According to HSE06 with spin-orbit coupling where it matters, averaged at 300 K, over all directions, BeGeAsP in Cc has an avg. m_h* at the HSE06 level of 0.33 m0.

According to HSE06 with spin-orbit coupling where it matters, averaged at 300 K, over all directions, chalcopyrite MgSnAs2 has an avg. m_h* at the HSE06 level of 0.53 m0.

At the HSE06 with spin-orbit coupling where it matters, averaged at 300 K, over all directions level, Mg4Te3S in Pmm2 shows an avg. m_h* at the HSE06 level of 0.73 m0.

According to HSE06 with spin-orbit coupling where it matters, averaged at 300 K, over all directions, beta-SnB4O7 has an avg. m_h* at the HSE06 level of 1.72 m0.